HSE06 on r2SCAN geometries gives an O atom (bonded to 1 In, 2 Ga and 1 Zn; 3.33 Å from the defect) at interstitial H (charge -1; as H on metal; nearest metals Zn at 1.7 Å, Zn at 1.9 Å, In at 2.3 Å, Ga at 2.4 Å and Zn at 3.1 Å) in amorphous InGaZnO_x (In/Ga/Zn molar ratio 5/1/3) (remark: such values missed their lab check; a learned potential made the glass; usually not the lowest form at this charge) a ¹⁷O quadrupole coupling constant (C_Q) of -3.37 MHz. LDA gives Pca21-phase HfO2 doped with 6.25% Y and 3.12% Ce (cation-site basis) and containing 1.56% compensating O vacancies (O-site basis) (stress-free, one quasi-random Hf29Y2CeO63 cell) (remark: not checked against measurements) an arithmetic mean of the Voigt and Reuss bulk moduli of 229 GPa and a G_VRH of 107 GPa. HSE06 ΔSCF on r2SCAN+rVV10 geometries predicts that an O atom (in C2H3O2; bonded to C; accepting 2 H bonds from O) of reacted acetic acid (split into C2H3O2 (on Zr) and H (on O)) on hydroxylated (001) surface of monoclinic ZrO2 with 7.5 bridging OH groups per nm² (coverage 0.93 per nm²) (remark: its lab check passed, but had no case like this; other products may be lower) has an EB(O 1s) (adsorbate-free surface E_vac = 0, calibrated to one experimental line) of 536.54 eV and an O 1s binding energy shift relative to the substrate peak of 1.49 eV. RPBE//rev-vdW-DF2 gives SiH2Cl2 adsorbed on Si-terminated MnP-type RhSi(011) (axes b < a < c) precovered with 8.8 Cl per nm² (1.58 nm² cell) (remark: the same calculation in rev-vdW-DF2 missed its lab check on clean surfaces) an adsorption energy, with more negative values meaning stronger binding of 0.26 eV. LAK on r2SCAN geometries predicts that a Ga atom (bonded to 4 O; 3.50 Å from the defect) at an O vacancy with one H 3.5 Å away (charge -1; as H on metal; the missing O was bonded to 2 Ga and 1 Zn; the metals nearest to the vacant site are Ga at 1.3 Å, Ga at 1.8 Å, Zn at 2.1 Å, Ga at 3.2 Å and Ga at 3.5 Å) in amorphous Ga-Zn mixed oxide with a molar Ga-to-Zn ratio of 2:1 (remark: such values missed their lab check; a learned potential made the glass; metals trap two of the electrons) has a C_Q (e²qQ/h) of ⁷¹Ga of -14.6 MHz. optB88-vdW//rev-vdW-DF2 predicts that SiH2CH3 on Co/Si-terminated CoSi(100) with 4.3 preadsorbed PF3 per nm² (1.17 nm² cell) (remark: the same calculation in rev-vdW-DF2 missed its lab check on clean surfaces) has a formation energy E_f with respect to gaseous CH4, SiH4 and H2 of -0.52 eV and an adsorption energy relative to that on the clean surface (positive = destabilized) of 0.34 eV. r2SCAN on r2SCAN+rVV10 geometries gives a surface Cu atom (bonded to O; 3.2 Å below the adsorbate-free surface's top heavy atom; one of 6 alike) beside reacted AlMe3 (split into CH3Al (on O), CH3 (on O) and CH3CuO (with CuO from the slab, with no bond to the surface)) on Cu2O(111) (clean surface) (coverage 0.81 per nm²) (remark: another termination may be more stable; the surface is metastable, as it has a lower form; includes a rearrangement of the slab; other products may be lower) a net Bader charge of the copper atom in the ground state of 0.28 e, a Bader charge on core-ionised Cu, counting the hole's positive charge of 0.79 e and a range of initial-state Cu 2p3/2 core-level shifts among like atoms (max − min) of 0.30 eV. LAK on r2SCAN geometries gives an O atom (bonded to 2 In and 1 Zn; 2.89 Å from the defect) at an O vacancy holding one H (charge +1; as H on metal; the missing O was bonded to 4 In; nearest metals In at 1.9 Å, In at 2.4 Å, In at 2.4 Å, In at 2.8 Å and Zn at 3.5 Å) in amorphous In-Zn mixed oxide with a molar In-to-Zn ratio of 2:1 (remark: such values missed their lab check; a learned potential made the glass) a ¹⁷O quadrupole coupling constant (C_Q) of 5.02 MHz. r2SCAN ΔSCF predicts that the V_Ga–V_Sb complex in zinc-blende gallium antimonide (charge 0, atom: Sb with 3 Ga at 2.63 to 2.65 Å, 2.3 Å from the defect) (remark: such values missed their lab check, which had only other elements; one k-point can split like atoms by about 0.3 eV) has a change in antimony 3d binding energy from its perfect-crystal value of -0.61 eV, a Sb 3d BE shift due to initial-state effects, relative to the perfect lattice of -0.60 eV and a core-hole screening component of the antimony 3d XPS chemical shift vs. the defect-free crystal of -0.01 eV. ωB97M-V without VV10//ωB97X-D3(BJ) gives gaseous LaCl2(OSiMe3) (name: dichloro(trimethylsiloxo)lanthanum) (remark: not checked against measurements) an orientationally averaged static electronic polarizability of 20.4 Å3. RPBE//rev-vdW-DF2 gives adsorbed CO2 on Rh(211) with preadsorbed CO at 5.6 per nm² (1.07 nm² cell) (remark: the same calculation in rev-vdW-DF2 missed its lab check on clean surfaces; it binds differently on the clean surface) an adsorption energy relative to that on the clean surface (positive = destabilized) of -0.27 eV. r2SCAN predicts that an O atom (bonded to 2 In and 3 Zn; to 2 In and 2 Zn without the defect; 2.76 Å from the defect) at an O vacancy holding one H (charge -1; as H on metal; the missing O was bonded to 1 In and 3 Zn; nearest metals Zn at 1.3 Å, In at 2.0 Å, Zn at 2.1 Å, Zn at 2.3 Å and Zn at 3.1 Å) in amorphous In-Zn mixed oxide with a molar In-to-Zn ratio of 1:3 (remark: not checked against measurements; a learned potential made the glass; it may ionize in a larger cell; metals trap two of the electrons, and in HSE06 such forms are almost never as stable as charge +1; without the cell's charged background, about 0.2 eV higher per unit of positive charge; with the core hole its sign may differ) has an initial-state O 1s binding energy relative to the average for oxygen in the defect-free film of 0.39 eV and an initial-state chemical shift of the O 1s XPS binding energy from the same atom's defect-free value of 0.34 eV. HSE06+D3(BJ) gives an O vacancy near the interface of amorphous HfO2 on monolayer MoS2 (5.0 Å into the amorphous HfO2 from interface 2, at a site bonded to 3 Hf) (remark: one site in one model) a net spin moment of the cell at charge 0 of 0.00 μB and a d_min(Hf–Hf) across the vacancy, q = 0 of 3.44 Å. LAK on r2SCAN geometries gives a Zn atom (bonded to 4 O; 3.81 Å from the defect) at an O vacancy (charge 0; the missing O was bonded to 2 In, 1 Ga and 1 Zn; nearest metals In at 2.3 Å, In at 2.4 Å, Zn at 2.5 Å, Ga at 3.0 Å and Zn at 3.2 Å) in amorphous InGaZnO_x (In/Ga/Zn molar ratio 2/1/3) (remark: such values missed their lab check; a learned potential made the glass; the sign means little, as η is near 1) a ⁶⁷Zn quadrupole coupling constant (C_Q) of 19.6 MHz. r2SCAN+rVV10//rev-vdW-DF2 gives OCHCH2CO/Ir(100) (remark: the same calculation in rev-vdW-DF2 missed its lab check) a formation energy E_f with respect to gaseous H2O, CH4 and H2 of 3.25 eV. harmonic transition-state theory on optB88-vdW//rev-vdW-DF2 predicts that chlorine-assisted abstraction N2H4* + Cl* → NH2NH* + HCl* on Ru(0001) precovered with 5.9 Cl per nm² (1.02 nm² cell) (remark: the same calculation in rev-vdW-DF2 missed its lab check on clean surfaces' barriers) has a log10 of the forward rate constant in site⁻¹ s⁻¹ at 200 °C and unit coverages of -4.8, a log10 of the forward rate constant in site⁻¹ s⁻¹ at 300 °C and unit coverages of -1.7, a log10 of the forward rate constant in site⁻¹ s⁻¹ at 400 °C and unit coverages of 0.5 and a base-10 logarithm of the per-site reverse rate constant in s⁻¹ at 300 °C and unit coverages of 6.0.